| formula | case | theory | remark | N 1s BE (vs. E_vac of the adsorbate-free surface, one-point calibration to experiment) [eV] |
|---|---|---|---|---|
| hydroxylated wurtzite ZnO(0001), with 5.6 bridging OH per nm² | N atom (in C6H6N; bonded to H and C, and to Zn of the surface) of the adsorbed product of the step OH* + aniline → NHPh* + H2O, coverage 0.92 per nm² | HSE06 ΔSCF on r2SCAN+rVV10 geometries | the slab has an unscreened polarization field; the slab's own field lowers the top's lines by roughly 0.2 eV against the substrate's; the product may have lower forms | 400.82 |